Task: estimate the B2GP-PLYP-D3(BJ)//ωB97X-D3(BJ) result for the gas-phase ion-pair formation e⁻ + Fe(C2Me2)(CO)4 → Fe(CO)4⁻ + MeC≡CMe⁺ + e⁻ (C2Me2: 2-butyne) (remark: not checked against measurements; the double hybrid and the other functionals disagree; spin-contaminated).
Answer: thermochemical threshold at 0 K 9.74 eV

Task: estimate the r²SCAN-D4//ωB97X-D3(BJ) result for the gas-phase dissociative electron attachment e⁻ + ScCl2(OSiMe3) → ScCl2 + OSiMe3⁻ (remark: not checked against measurements).
Answer: thermochemical threshold at 0 K 2.98 eV